DFT results

Calculations on orthorhombic ZrNpLiSe4 (Imma, no. 74) with r2SCAN+rVV10 yield a transport spin polarization of 80 %.

Calculations on tetragonal IrFe3 (P4/mmm, no. 123) with r²SCAN yield a G-modulus of 98.9 GPa, a Young's modulus of elasticity of 258 GPa, a Poisson's ratio ν of 0.30, a crystal density of 11.8 g cm⁻³, a bulk modulus B of 218 GPa and a universal anisotropy index A^U of 0.40.

Calculations on triclinic C2H8Cl2N4O2Zn (P-1, no. 2) with r2SCAN+rVV10 shifted to the HSE06 gap yield a threshold energy for direct absorption of 1 per micrometer of 6.77 eV, a calculated absorption edge offset above E_g of 0.32 eV, a threshold energy for direct absorption of 10 per micrometer of 7.10 eV, an absorption coefficient at 589 nm from direct transitions of 0.00 per μm and an ideal solar cell efficiency for a 0.5 μm thick absorber with direct absorption only of 0.0 %.

With r2SCAN+rVV10, we obtain for K3PuP2S8 (P21/c) a spacing between the uppermost valence band and the next one of like spin of 0.03 eV.

Calculations on orthorhombic UCuBa2S5 (Cmc21, no. 36) with r2SCAN+rVV10 yield a largest magnetic moment from the spin density integrated over an atomic sphere of 1.24 μB and an energy of the lowest competing magnetic order relative to the lowest altermagnetic order of -3.0 meV per magnetic atom.

Calculations on orthorhombic Pt2W (Cmcm, no. 63) with r²SCAN yield a ρλ figure of merit along the worst transport axis of 31.5 ×10⁻¹⁶ Ω m².

Calculations on hexagonal AlIrZr (P-62m, no. 189) with r²SCAN yield a total DOS at the Fermi energy calculated with SOC of 0.55 per eV per atom and a cohesive energy including spin-orbit coupling of 6.19 eV atom⁻¹.

Calculations on monoclinic PaSc2Rb2S6 (C2/m, no. 12) with r2SCAN+rVV10 yield a magnitude of e²qQ/h at the Sc site of 2.90 MHz and a position of the highest-frequency peak in the scandium NQR spectrum of 0.620 MHz.

With r²SCAN, we obtain for CaCuF5 (C2/c) a largest magnetic moment from the spin density integrated over an atomic sphere of 1.19 μB and an energy of the lowest competing magnetic order relative to the lowest altermagnetic order of -1.3 meV per magnetic atom.

With r²SCAN, we obtain for monoclinic Sn4Au2Y3 (C2/m, no. 12) an electronic DOS at the Fermi energy of 0.42 per eV per atom.

With r2SCAN+U+rVV10, we obtain for monoclinic potassium hexachloromolybdate(IV) (K2MoCl6) (C2/m, no. 12) a largest magnetic moment from the spin density integrated over an atomic sphere of 1.43 μB.

Calculations on Y12Co6Pd (Im-3) with r²SCAN yield a net spin moment of 0.02 μB/atom.

Calculations on Er2Ni21B6 (Fm-3m) with r²SCAN yield a total magnetic moment without the 4f contribution of 1 μB per formula unit, a magnetisation excluding the 4f contribution of 0.040 T and a degree of spin polarisation at the Fermi energy in per cent (4f moments omitted) of -12.

Calculations on monoclinic ScLiNa2F6 (P21/c, no. 14) with r2SCAN shifted to the HSE06 gap yield a threshold energy for direct absorption of 1 per micrometer of 9.72 eV, a calculated absorption edge offset above E_g of 0.01 eV, a threshold energy for direct absorption of 10 per micrometer of 9.76 eV, an absorption coefficient at 589 nm from direct transitions of 0.00 per μm and an ideal solar cell efficiency for a 0.5 μm thick absorber with direct absorption only of 0.0 %.

Calculations on orthorhombic NiWSi (Pnma, no. 62) with r²SCAN yield a main component V_zz of the EFG tensor at W of 11.1 ×10²¹ V/m², an electric field gradient asymmetry η at the tungsten nucleus of 0.08, a main component V_zz of the EFG tensor at Ni of 0.97 ×10²¹ V/m², an electric field gradient asymmetry η at the nickel nucleus of 0.77, a magnitude of e²qQ/h at the Ni site of 3.81 MHz and a position of the highest-frequency peak in the nickel NQR spectrum of 2.08 MHz.

With HSE06, we obtain for triclinic C6H18FeHgN4S5Sb2 (P-1, no. 2) a calculated minimum direct band gap of 2.70 eV and a calculated electronic band gap E_g with SOC included of 2.70 eV.

With r²SCAN, we obtain for orthorhombic Ga2Mg3Ba (Immm, no. 71) an electronic DOS at the Fermi energy of 0.35 per eV per atom.

With HSE06, we obtain for orthorhombic TcI2Cl2 (Immm, no. 71) a calculated band gap E_g of 1.70 eV.

Calculations on rhombohedral WGaBa2O6 (R-3m, no. 166) with r2SCAN+U yield a mean Bader charge on barium atoms of 1.61 e, a mean Bader charge on gallium atoms of 1.97 e, a mean Bader charge on tungsten atoms of 2.80 e and a mean Bader charge on oxygen atoms of -1.33 e.

With r²SCAN, we obtain for orthorhombic AgBa2Si (Amm2, no. 38) an electronic DOS at the Fermi energy of 0.60 per eV per atom.

Calculations on cubic SnV6P (Pm-3, no. 200) with r²SCAN yield a bare Drude plasma energy of 3.17 eV, a position of the lowest plasmon resonance of 20.16 eV, a −Re(ε)/Im(ε) at a wavelength of 633 nm of 0.08, an α_s (opaque sample) of 38 %, a visible light transmittance of a 10 nm film of 17 % and an average interband contribution to Im(ε) in the 800–2500 nm range of 49.

Calculations on CaScAl2 (P4/mmm) with r²SCAN yield an ε_2^inter(0.5 eV) of 8.0, an ε_2^inter(0.75 eV) of 16, an ε_2^inter(1 eV) of 18, an ε_2^inter(1.25 eV) of 17, an ε_2^inter(1.5 eV) of 22 and an ε_2^inter(2 eV) of 25.

Calculations on tetragonal Ir3Ho5 (P4/ncc, no. 130) with r²SCAN yield a nearest-neighbour Ho–Ir distance of 2.82 angstrom.

With r²SCAN, we obtain for La8Rh3IrAu4 (R-3m) a bare Drude plasma energy of 3.43 eV, a lowest of the three principal unscreened plasma energies of 3.23 eV, a position of the lowest plasmon resonance of 11.05 eV, a −Re(ε)/Im(ε) at a wavelength of 633 nm of 0.42, an α_s (opaque sample) of 44 % and a visible light transmittance of a 10 nm film of 32 %.